Computed values

Na2AuH3 (R-3m), element: H
functional: DFT (PBE)
mean binding energy of hydrogen in the compound: 0.27 eV/atom
volume expansion on H insertion, relative to the empty host: -5.9 %
ΔE vs. competing phases (all H extracted): 177 meV per atom
E_hull after complete H extraction: 177 meV per atom